Calculations on the reaction [C4H7O]* + HfCp2Me2 → Me* + [C4H7O]Hf(C5H5)2Me* (HfCp2Me2 = bis(cyclopentadienyl)dimethylhafnium) at a full inhibitor layer of butanal (bound by butanal → C4H7O* + ½ H2; 3.8 per nm²) on bare (0001) face of ruthenium (1.57 nm² surface unit cell, gas-phase pressure of 10 Pa) with transition-state theory on optB88-vdW//r2SCAN+rVV10 (remark: not checked against measurements; with estimated vibrations) yield a Arrhenius activation energy of the reaction from the adsorbed state (250 °C) of 0.70 eV, a log10 of the rate constant of the reaction from the adsorbed state in s⁻¹ (250 °C) of 3.8, a log10 of the reverse rate constant in s⁻¹ (250 °C) of 1.7 and a log10 of the forward rate per site in s⁻¹, ignoring the reverse reaction (250 °C) of -2.6.
Calculations on the reaction Mo(CO)2(NO)* + H2 → Mo(CO)(NO)(H2)* + CO (with further changes of bonds, with the co-reactant's H-H bond parted) on hydroxylated monoclinic ZrO2(-111), with 4.5 bridging OH per nm², carrying the product of O-H* + Mo(MeCp)(CO)2(NO) → O-Mo(CO)2(NO)* + MeCpH (1.33 nm² cell) with optB88-vdW//r2SCAN+rVV10 (remark: not checked against measurements; other bonds change too; the reference surface relaxed to a lower form) yield a reaction energy (from the separated reactants to the separated products) of 1.18 eV and a desorption energy of the gaseous product of 0.25 eV.
With transition-state theory on rev-vdW-DF2//r2SCAN+rVV10, we obtain for the reaction Mo(CO)6 → Mo(CO)5* + CO* at a full inhibitor layer of aniline (bound by aniline → C6H6N* + ½ H2; 4.5 per nm²) on bare TiN(100) surface (1.78 nm² surface unit cell, gas-phase pressure of 10 Pa) (remark: not checked against measurements; from a constrained structure, not a true saddle; the final products' energy is unknown; the inhibitors move aside, over an unknown barrier; with estimated vibrations) a log10 of the net rate per site in s⁻¹, ignoring competing reactions (150 °C) of -52.9, a log10 of the net rate per site in s⁻¹, ignoring competing reactions (250 °C) of -43.2 and a log10 of the net rate per site in s⁻¹, ignoring competing reactions (350 °C) of -36.5.
With transition-state theory on r2SCAN+rVV10, we obtain for the reaction Si-H* + MoOCl4 → Si-(MoOCl4·H)* on 2×1 reconstruction of Si(100) with one NH₂ and one H coadsorbed on each dimer and NH₂ at the same end of every dimer in a row (1.18 nm² surface unit cell, gas-phase pressure of 10 Pa) (remark: this method missed its lab check on sticking probabilities; an electron probably moves on adsorption; the product can fall back, so it assumes a further step that takes 1 s; with estimated vibrations) a log10 of the net rate per site in s⁻¹, ignoring competing reactions (150 °C) of -7.4, a log10 of the net rate per site in s⁻¹, ignoring competing reactions (250 °C) of -6.4, a log10 of the net rate per site in s⁻¹, ignoring competing reactions (350 °C) of -7.2 and a log10 of the net rate per site in s⁻¹, ignoring competing reactions (450 °C) of -8.2.
With transition-state theory on r2SCAN+rVV10, we obtain for the reaction O-H* + Si3H8 → O-SiH2(SiH3)* + SiH4 on a-HfO₂ slab with 6.7 surface OH per nm² (1.19 nm² surface unit cell, gas-phase pressure of 10 Pa) (remark: this method missed its lab check on sticking probabilities; one patch of a glass that a learned potential made; with estimated vibrations) a log10 of the net rate per site in s⁻¹, ignoring competing reactions (150 °C) of -6.1, a log10 of the net rate per site in s⁻¹, ignoring competing reactions (250 °C) of -5.3, a log10 of the net rate per site in s⁻¹, ignoring competing reactions (350 °C) of -4.8 and a log10 of the net rate per site in s⁻¹, ignoring competing reactions (450 °C) of -4.4.
With r2SCAN+rVV10, we obtain for the reaction Hf(NMe2)4 → Hf(NMe2)3* + NMe2* (Hf(NMe2)4 = tetrakis(dimethylamido)hafnium) at a full inhibitor layer of bis(dimethylamino)dimethylsilane (bound by SiMe2(NMe2)2 + H* → SiC4H12N* + C2H7N; 2.0 per nm²), less one molecule per cell, on amorphous MoO3 with 4.1 OH per nm² (a model of molybdenum's native oxide) (1.46 nm² cell) (remark: not checked against measurements; in the adsorbed product the ligand only bridges to the surface; one patch of a glass that a learned potential made) a reaction energy (from the separated reactants to the adsorbed products) of -1.83 eV.
Calculations on the reaction [C5H15NSi]* + HfCl4 → [C5H15NSi]·HfCl4 at a full inhibitor layer of (dimethylamino)trimethylsilane (bound by SiMe3(NMe2) → SiMe3(NMe2)*; 0.9 per nm²) on amorphous Al₂O₃ bearing 7.2 fluorine atoms per square nanometer (supercell area of 1.11 nm²) with ωB97M-V//r2SCAN+rVV10 (remark: not checked against measurements; one patch of a glass that a learned potential made; the slab has a lower form) yield a transition-state energy (relative to the separated reactants) of 1.17 eV, an activation barrier (from the adsorbed state) of 2.71 eV, a reaction energy (from the separated reactants to the adsorbed products) of 0.18 eV and a reaction energy (from the separated reactants to the separated products) of 1.11 eV.
With r2SCAN+rVV10, we obtain for the reaction O-H* + Ru(tmm)(CO)3 → O-Ru(CO)3(tmm·H)* (Ru(tmm)(CO)3 = tricarbonyl(trimethylenemethane)ruthenium) at a full inhibitor layer of (dimethylamino)trimethylsilane (bound by SiMe3(NMe2) → SiC3H9* + C2H6N*; 0.7 per nm²) on dried a-SiO₂ substrate with strained Si exposed at the surface and free OH at 1.4 groups/nm² (supercell area of 1.45 nm²) (remark: not checked against measurements; one patch of a glass that a learned potential made; the slab has a lower form) a transition-state energy (relative to the separated reactants) of 0.45 eV, an activation barrier (from the adsorbed state) of 1.20 eV, a shift of the transition-state energy by the inhibitor (inhibited less uninhibited surface, each at its best site) of 0.23 eV and a reaction energy (from the separated reactants to the adsorbed products) of -0.77 eV.
Calculations on the reaction [C6H5O]* + HfCl4 → Cl* + [C6H5O]HfCl3 at a full inhibitor layer of phenol (bound by phenol → C6H5O* + H*; 1.7 per nm²), less one molecule per cell, on a-Si₃N₄ surface bearing 4.3 NH₂ groups and 4.3 NH groups per nm² (1.16 nm² surface unit cell, gas-phase pressure of 10 Pa) with transition-state theory on optB88-vdW//r2SCAN+rVV10 (remark: not checked against measurements; an unconfirmed saddle; its edge-sharing tetrahedra may be unusually reactive; one patch of a glass that a learned potential made; the slab has a lower form; with estimated vibrations) yield a log10 of the rate constant of the reaction from the adsorbed state in s⁻¹ (250 °C) of -7.9.
Calculations on the reaction MoCl5 → MoCl4* + Cl* at a full inhibitor layer of acetic acid (bound by AcOH + OH* → C2H3O2* + H2O; 3.4 per nm²) on native oxide of tungsten, modeled as amorphous WO₃ with 4.1 OH per nm² (supercell area of 1.46 nm²) with r2SCAN+rVV10 (remark: not checked against measurements; one patch of a glass that a learned potential made) yield a transition-state energy (relative to the separated reactants) of -0.65 eV, an activation barrier (from the adsorbed state) of 0.49 eV, a shift of the transition-state energy by the inhibitor (inhibited less uninhibited surface, each at its best site) of 0.09 eV and a reaction energy (from the separated reactants to the adsorbed products) of -1.36 eV.
With r2SCAN+rVV10, we obtain for the reaction [C6H6N]* + Ru(EtCp)2 → EtCp* + [C6H6N]Ru(EtCp) (Ru(EtCp)2 = bis(ethylcyclopentadienyl)ruthenium) at a full inhibitor layer of aniline (bound by aniline → C6H6N* + ½ H2; 3.9 per nm²) on bare (100) face of copper (supercell area of 1.01 nm²) (remark: not checked against measurements; a higher saddle may lie on the way; a surface atom is drawn up, over an unknown barrier; an inhibitor lifts off the surface, over an unknown barrier; crowded by its periodic images; from a constrained structure, not a true saddle; the true top may be higher) an activation barrier (from the adsorbed state) of 4.46 eV.
With RPBE//r2SCAN+rVV10, we obtain for MoO2Cl2 adsorbed on (110)-oriented Mo with a (2×1) superstructure of O in threefold hollows (one O per two surface Mo atoms) (supercell area of 1.12 nm²) (remark: not checked against measurements; a bond of the adsorbed molecule is much longer than in the gas) a molecular adsorption energy (negative if bound) of -0.34 eV.
Calculations on the reaction Ge-H* + aniline → Ge-NHPh* + H2 on H-passivated Ge(100)-2×1 with each dimer atom bonded to one H (1.28 nm² surface unit cell, gas-phase pressure of 10 Pa) with transition-state theory on HSE06-D3(BJ)//r2SCAN+rVV10 (remark: r2SCAN+rVV10 missed its lab check on sticking probabilities; a lower path may exist; with estimated vibrations) yield a log10 of the net rate per site in s⁻¹, ignoring competing reactions (150 °C) of -19.4, a log10 of the net rate per site in s⁻¹, ignoring competing reactions (250 °C) of -15.8, a log10 of the net rate per site in s⁻¹, ignoring competing reactions (350 °C) of -13.3 and a log10 of the net rate per site in s⁻¹, ignoring competing reactions (450 °C) of -11.5.
Calculations on the reaction Ru(EtCp)2 → C14H17Ru* + H* (by C-H scission; Ru(EtCp)2 = bis(ethylcyclopentadienyl)ruthenium) at a full inhibitor layer of aniline (bound by aniline → C6H6N* + ½ H2; 2.7 per nm²), less one molecule per cell, on bare (110) face of tungsten (1.48 nm² surface unit cell, gas-phase pressure of 10 Pa) with transition-state theory on optB88-vdW//r2SCAN+rVV10 (remark: not checked against measurements; a higher saddle may lie on the way; a spectator ligand has slipped on or left its metal; an unconfirmed saddle; with estimated vibrations) yield a Arrhenius activation energy of the reaction from the adsorbed state (250 °C) of 0.58 eV, a log10 of the rate constant of the reaction from the adsorbed state in s⁻¹ (250 °C) of 7.0, a log10 of the reverse rate constant in s⁻¹ (250 °C) of 5.3 and a log10 of the reaction probability per collision (250 °C) of -1.0.
With transition-state theory on rev-vdW-DF2//r2SCAN+rVV10, we obtain for the reaction O-H* + Ru(tmm)(CO)3 → O-Ru(CO)3(tmm·H)* (Ru(tmm)(CO)3 = tricarbonyl(trimethylenemethane)ruthenium) on Si₀.₅Ge₀.₅(100) with OH on each dimer's Si and H on its Ge, on alternate sides of the row (1.22 nm² surface unit cell, gas-phase pressure of 10 Pa) (remark: this method missed its lab check on sticking probabilities; a lower path may exist; one random arrangement of the alloy; the saddle covers only part of the step; the saddle may be that of another motion) a Arrhenius activation energy of the reaction from the adsorbed state (250 °C) of 0.95 eV, a log10 of the rate constant of the reaction from the adsorbed state in s⁻¹ (250 °C) of 2.9, a log10 of the reverse rate constant in s⁻¹ (250 °C) of 3.8 and a log10 of the forward rate per site in s⁻¹, ignoring the reverse reaction (250 °C) of -6.2.
Calculations on the reaction O-[C3H9Si]* + HfCl4 → O-HfCl3* + [C3H9Si]Cl at a full inhibitor layer of (dimethylamino)trimethylsilane (bound by SiMe3(NMe2) + H* → SiC3H9* + C2H7N; 2.8 per nm²) on hydroxylated wz-ZnO(0001) slab with a bridging OH surface density of 5.6 nm⁻² (supercell area of 1.44 nm²) with HSE06-D3(BJ)//r2SCAN+rVV10 (remark: not checked against measurements; the polar slab has an unscreened field) yield a reaction energy (from the separated reactants to the separated products) of -1.78 eV.
With r2SCAN+rVV10, we obtain for the reaction O-H* + Ru(tmm)(CO)3 → O-Ru(CO)3(tmm·H)* (Ru(tmm)(CO)3 = tricarbonyl(trimethylenemethane)ruthenium) at a full inhibitor layer of (dimethylamino)trimethylsilane (bound by SiMe3(NMe2) + H* → SiC3H9* + C2H7N; 2.8 per nm²), less one molecule per cell, on wurtzite CoO(0001) with 5.7 bridging OH per nm² (a model of cobalt's native oxide) (1.40 nm² cell) a reacting H-C distance at the transition state of 1.38 Å, a reacting Ru-O distance at the transition state of 2.16 Å, a reacting O-H distance at the transition state of 1.20 Å and a reacting Ru-C distance at the transition state of 3.23 Å.
Calculations on Mo(CO)6 adsorbed on bare tetragonal W₂N(001), β-Mo₂N-type (supercell area of 1.46 nm²) with optB88-vdW//r2SCAN+rVV10 (remark: not checked against measurements; a lower, reacted state exists; its electronic state is in doubt; the slab has a lower form) yield a molecular adsorption energy (negative if bound) of -3.60 eV.
With transition-state theory on optB88-vdW//r2SCAN+rVV10, we obtain for the reaction O-H* + HfCpCl3 → O-HfCl3* + CpH (HfCpCl3 = trichloro(cyclopentadienyl)hafnium) on amorphous RuO₂ film on Ru(0001) bearing 3.8 OH/nm² (model of the native oxide on Ru) (1.57 nm² surface unit cell, gas-phase pressure of 10 Pa) (remark: r2SCAN+rVV10 missed its lab check on sticking probabilities; a structure isn't fully relaxed; includes a change of the surface's moments; its electronic state is in doubt; one patch of a glass that a learned potential made) a Arrhenius activation energy of the reaction from the adsorbed state (250 °C) of 0.87 eV and a log10 of the rate constant of the reaction from the adsorbed state in s⁻¹ (250 °C) of 5.0.
Calculations on the reaction Ru(acac)2(CO)2 → Ru(acac)2(CO)* + CO (Ru(acac)2(CO)2 = bis(acetylacetonato)dicarbonylruthenium) on a-TiO₂ slab with 4.1 surface OH per nm² (1.46 nm² surface unit cell, gas-phase pressure of 10 Pa) with transition-state theory on optB88-vdW//r2SCAN+rVV10 (remark: r2SCAN+rVV10 missed its lab check on sticking probabilities; a lower, reacted state exists; one patch of a glass that a learned potential made; with estimated vibrations) yield a Arrhenius activation energy of the reaction from the adsorbed state (250 °C) of 1.53 eV, a log10 of the rate constant of the reaction from the adsorbed state in s⁻¹ (250 °C) of -1.4, a log10 of the reverse rate constant in s⁻¹ (250 °C) of 5.7 and a log10 of the reaction probability per collision (250 °C) of -8.8.
With rev-vdW-DF2//r2SCAN+rVV10, we obtain for the reaction Ru(tmm)(CO)3 → Ru(tmm)(CO)2* + CO (Ru(tmm)(CO)3 = tricarbonyl(trimethylenemethane)ruthenium) on hydroxylated hexagonal La₂O₃(0001) (10.0 OH/nm²) (supercell area of 1.20 nm²) (remark: r2SCAN+rVV10 missed its lab check on barriers; a lower path may exist; includes a rearrangement of the surface; other bonds change too; the slab has a lower form; the surface has many forms, and lower ones may exist) an activation barrier (from the adsorbed state) of 1.60 eV.
Calculations on H2 adsorbed on Cu2O(100) with 5.6 bridging OH per nm² (a model of copper's native oxide), carrying the product of Ru(C6H6)(chd) → C12H13Ru* + H* (by C-H scission, and then H2O leaves to the gas, taking the surface's OH with it) (1.43 nm² cell) with transition-state theory on rev-vdW-DF2//r2SCAN+rVV10 (remark: not checked against measurements; the precursor's own reaction is doubtful) yield a log10 of the rate constant of molecular desorption in s⁻¹ (450 °C) of 13.1.
With r2SCAN+rVV10, we obtain for the reaction MoO2Cl2 → MoOCl2* + O* at a full inhibitor layer of butanethiol (bound by BuSH → C4H9S* + ½ H2; 7.0 per nm²) on bare Rh(111) (0.99 nm² cell) (remark: not checked against measurements; an inhibitor lifts off the surface, over an unknown barrier; from a constrained structure, not a true saddle; includes a rearrangement of the surface; r2SCAN+rVV10's magnetism here may be an artefact; the inhibitors move aside, over an unknown barrier) a transition-state energy (relative to the separated reactants) of 4.64 eV, an activation barrier (from the adsorbed state) of 5.18 eV and a shift of the transition-state energy by the inhibitor (inhibited less uninhibited surface, each at its best site) of 6.28 eV.
With rev-vdW-DF2//r2SCAN+rVV10, we obtain for the reaction Ru(EtCp)(dmpd) → Ru(EtCp)* + dmpd* (Ru(EtCp)(dmpd) = (2,4-dimethylpentadienyl)(ethylcyclopentadienyl)ruthenium) on bare Pt(111) (1.07 nm² cell) (remark: r2SCAN+rVV10 missed its lab check on barriers; a higher saddle may lie on the way; crowded by its periodic images; its electronic state is in doubt; the adsorbed molecule has a nearly broken bond; the saddle may be that of another motion) an activation barrier (from the adsorbed state) of 1.32 eV.
With transition-state theory on rev-vdW-DF2//r2SCAN+rVV10, we obtain for bis(ethylcyclopentadienyl)ruthenium adsorbed on bare Ir(111) (1.02 nm² cell) (remark: this method missed its lab check on desorption; crowded by its periodic images; the adsorbed molecule has a nearly broken bond) a Arrhenius activation energy of molecular desorption (250 °C) of 2.47 eV, a log10 of the rate constant of molecular desorption in s⁻¹ (150 °C) of -10.1, a log10 of the rate constant of molecular desorption in s⁻¹ (250 °C) of -4.4, a log10 of the rate constant of molecular desorption in s⁻¹ (350 °C) of -0.6 and a log10 of the rate constant of molecular desorption in s⁻¹ (450 °C) of 2.1.
Calculations on the reaction O-H* + Hf(NEtMe)4 → O-Hf(NEtMe)3* + HNEtMe (Hf(NEtMe)4 = tetrakis(ethylmethylamido)hafnium) on a-InGaZnO₄ slab with 6.9 surface OH per nm² (supercell area of 2.33 nm²) with HSE06-D3(BJ)//r2SCAN+rVV10 (remark: not checked against measurements; one patch of a glass that a learned potential made; other bonds change too; the slab has a lower form) yield a reaction energy (from the separated reactants to the adsorbed products) of -3.21 eV, a reaction energy (from the separated reactants to the separated products) of -2.22 eV and a desorption energy of the gaseous product of 0.99 eV.
Calculations on H2O adsorbed on a full inhibitor layer of bis(dimethylamino)dimethylsilane (bound by SiMe2(NMe2)2 → SiC4H12N* + C2H6N*; 1.3 per nm²) on bare C54-phase TiSi₂(001) (1.57 nm² surface unit cell, gas-phase pressure of 10 Pa) with transition-state theory on optB88-vdW//r2SCAN+rVV10 (remark: r2SCAN+rVV10 missed its lab check on layers' densities and losses; the slab has a lower form) yield a log10 of the equilibrium fractional coverage by the intact molecule, ignoring reactions (250 °C) of -5.2.